Computed values

Compound; Method; Nearest-neighbour distance to Ru at the saddle point for the most facile hop [Å]; Adatom height at the transition state of the easiest hop, relative to the clean surface's outermost atom [Å]; QTAIM (Bader) charge at the saddle point of the lowest-barrier hop [e]; Size of the adatom's Hirshfeld spin moment at the activated state of the easiest hop [Bohr magnetons]
lone Al adatom on 3% biaxially compressed Ru(0001); r2SCAN+rVV10; 2.40; 1.97; 1.10; 0.00